Calculated properties

Formula & Symmetry & System & Theory & Remark & Lowest optical phonon at the zone centre (negative if imaginary) [cm⁻¹] \\
\hline
trigonal ordered Na$_{1.5}$Li$_{1.5}$P & P3m1, no. 156 & - & DFT (PBE) & - & 64.97 \\
orthorhombic Ag$_{3}$Zn$_{3}$Si$_{2}$ & Pmm2, no. 25 & - & PET-OMat-S (machine-learned potential) & doubtful: it relaxed to a cell whose proportions differ from the given one's by over 8% & -81.53 \\
BN & - & sheet, +1.5% biaxial strain in its plane & MS2 & - & 816.2 \\
SnO2 & Fd-3m & - & DFT (PBEsol) & doubtful & -124.8 \\